Computed values

| formula | space group | functional | shear elastic modulus [GPa] | Young modulus [GPa] | Poisson coefficient | density [g cm⁻³] | bulk modulus of elasticity [GPa] | universal elastic anisotropy (AU) |
|---|---|---|---|---|---|---|---|---|
| KBaRhH6 | F-43m | r²SCAN | 17.3 | 44.1 | 0.27 | 3.69 | 32.5 | 0.02 |